DFT results

With rev-vdW-DF2, we obtain for an atom of molybdenum bound to the silicon-terminated (110) face of Mo3Si already covered with 5.9 fluorine atoms per square nanometer (slab cell with a surface area of 1.35 nm²) a shortest bond from adsorbate Mo to surface Mo of 2.25 Å and a shortest bond from adsorbate Mo to surface Si of 2.80 Å.